Calculated properties

| crystal | system | functional | remark | formation energy (charge 0) [eV] | formation energy (charge -1) [eV] |
|---|---|---|---|---|---|
| amorphous SrTiO3 | interstitial F, mean over sites, Fermi level at the valence band's top, against F2 molecules | r2SCAN meta-GGA | the same calculation in HSE06 failed its lab check; a learned potential made the glass | -2.09 | -1.70 |